## CoFePd3Ni3 (P4mm)
LAK results
net spin moment: 1.11 μB per atom

## Ti2GaN (P63/mmc), Hg substituting for Ga, 1 in 8
PET-OMat-S (machine-learned potential) results
ΔE$_{sub}$: 1.04 eV

## Rh$_{3}$Ir$_{2}$ (P2$_{1}$/m, No. 11), (010) face, d$_{slab}$ = 7.6 Å
HSE results
work function φ: 5.44 eV

## MoCs$_{2}$F$_{5}$ (P4/mmm, No. 123)
AM05 results
theoretical largest eigenvalue gap in the neighborhood of the Fermi level: 1.488 eV
theoretical electronic gap between occupied and empty levels: 1.488 eV

## YAgSnTe3 (P21/m), neutral Te vacancy (next to 2 Sn and 3 Y), 24-atom cell
r²SCAN results
average nearest-neighbor outward relaxation at the defect site: -0.238 Å
maximum host-atom displacement Δr$_{max}$: 1.022 Å

## CrAsTe (Pca21), (100) surface, 9.4 Å film
SCAN+rVV10 results
electron affinity: 4.88 eV

## AgH$_{3}$NBr (P2$_{1}$/m, No. 11), C$_{N}$ defect, 1 in every 12 substituted
optB88-vdW results
theoretical largest eigenvalue gap in the neighborhood of the Fermi level: 1.532 eV
theoretical electronic gap between occupied and empty levels: 0.491 eV

## TlCuHfS3 (Cmcm), Br substituting for S (3-fold site), 1 in 18
r²SCAN results
ΔE$_{sub}$: 0.86 eV

## Ta4Co3Ru5Al4 (P-43m)
PET-OMat-S (machine-learned potential) results
volume: 14.3 Å3/atom

## PtCo$_{2}$W (Cmcm, No. 63)
MACE-MPA-0 (machine-learned potential) results
volume: 13.0 Å3/atom

## Al$_{2}$AuZr$_{2}$ (C2/m, No. 12), Cd$_{Au}$ defect, 1 in every 6 substituted
r²SCAN+D3(BJ)-ATM results
ΔE$_{sub}$: 1.37 eV

## BiZr$_{2}$Sc$_{2}$As (I4mm, No. 107), P$_{Bi}$ defect, 1 in every 5 substituted
HSE results
ΔE$_{sub}$: -1.69 eV

## TaLaSr$_{2}$O$_{6}$ (C2/m, No. 12)
GGA-PBEsol results
hole eff. mass (directional harmonic avg.): 3.317 m0
VRH shear modulus G: 48.37 GPa
VRH-averaged elastic modulus E: 129.5 GPa
Γ-point frequency of the computational cell's topmost phonon branch: 768.5 cm-1
Poisson's ratio ν$_{H}$ in the Hill approximation: 0.339
aggregate compressional wave velocity V$_{P}$: 5.501 km/s

## ordered LiBr$_{0.5}$I$_{0.5}$ (Cm, No. 8)
r²SCAN results
volume: 28.8 Å3/atom

## ordered Mg$_{0.4}$Cd$_{0.6}$S (I$\bar{4}$m2, No. 119), (100) face, d$_{slab}$ = 4.1 Å
SOGGA results
electron affinity: 3.60 eV

## Ca3Y3AsP2S3 (Cm)
PET-MAD-S 1.6 (machine-learned potential) results
VRH shear modulus G: 43.35 GPa
VRH-averaged elastic modulus E: 105.5 GPa
Γ-point frequency of the computational cell's topmost phonon branch: 282.8 cm-1
energy of mixing ΔE$_{mix}$ (reference states: CaYAsS and CaYPS, both in space group R3m): 0.068 meV atom⁻¹
Poisson's ratio ν$_{H}$ in the Hill approximation: 0.217
aggregate compressional wave velocity V$_{P}$: 5.770 km/s

## ZnGaInO$_{4}$ (R3m, No. 160), (11$\bar{2}$0) face, d$_{slab}$ = 6.6 Å
HSE06+D3(BJ) results
electron affinity: 4.21 eV

## Cu$_{5}$Rh (R32, No. 155)
SCAN+rVV10 results
mean density of states in a window of roughly ±0.4 eV centred on E$_{F}$: 0.503 states/eV per atom

## Au5Sn (R32), Re substituting for Sn, 1 in 4
AM05 results
remark: doubtful
ΔE$_{sub}$: 3.05 eV

## CrCsTe$_{2}$ (R$\bar{3}$m, No. 166), (11$\bar{2}$0) face, d$_{slab}$ = 6.2 Å
GGA-PBEsol results
E$_{surf}$: 0.37 J m⁻²

## Ga$_{2}$Co$_{3}$ (P4/mmm, No. 123), (110) face, d$_{slab}$ = 5.9 Å
HSE results
remark: doubtful: the cells may be in different spin or electronic states, so their differences needn't come from the stated change
mean density of states in a window of roughly ±0.2 eV centred on E$_{F}$: 0.192 states/eV per atom
spin polarization ratio near the Fermi energy: 13.65 %
largest single-site spin moment (m$_{max}$): 2.144 Bohr magnetons

## IrScBaO$_{6}$ (P312, No. 149), neutral Ir$_{i}$ defect, 27 atoms per supercell, pure elements as reference
r²SCAN results
remark: doubtful
ΔE$_{f}$: -1.80 eV

## Ni$_{3}$Sc$_{2}$Si (P6$_{3}$/mmc, No. 194)
TM results
mean density of states in a window of roughly ±0.4 eV centred on E$_{F}$: 0.604 states/eV per atom

## BiYLa (P4/nmm, No. 129), (100) face, d$_{slab}$ = 4.6 Å
GGA-PBEsol results
work function φ: 3.01 eV

## SnIn$_{2}$Rh$_{2}$, thin film exposing the (10$\bar{1}$0) face, slab thickness of about 8 Å, indexed in the ordered cell, In atoms nearest the surface replaced with Pb
SOGGA results
work function φ: 4.16 eV

## WTiCN (P3, No. 143), neutral Vac$_{Ti}$ defect (site 3 of 3), 36 atoms per supercell, pure elements as reference
MACE-MPA-0 (machine-learned potential) results
ΔE$_{f}$: 4.75 eV

## Ir$_{2}$WV (Imma, No. 74)
BEEF-vdW results
volume: 14.7 Å3/atom

## β-W-type InNb$_{3}$, Hg$_{In}$ defect, 1 in every 8 substituted
PET-OMat-S (machine-learned potential) results
ΔE$_{sub}$: 0.54 eV

## CdZnSi2As4 (I-4), Au substituting for Zn, 1 in 8
optPBE-vdW results
remark: doubtful: it includes the strain energy of another functional's geometry
ΔE$_{sub}$: 1.17 eV

## Hf2TiVN4 (R-3m)
vdW-DF2 results
mean density of states in a window of roughly ±0.4 eV centred on E$_{F}$: 0.518 states/eV per atom

## InNiMg (Pnma, No. 62), (100) face, d$_{slab}$ = 12.8 Å
MACE-MPA-0 (machine-learned potential) results
E$_{surf}$: 0.92 J m⁻²

## GaPd$_{7}$Ca$_{2}$P$_{3}$ (I$\bar{4}$m2, No. 119), neutral Pd$_{P}$ defect (4-fold site), 26 atoms per supercell, pure elements as reference
r²SCAN results
ΔE$_{f}$: 2.99 eV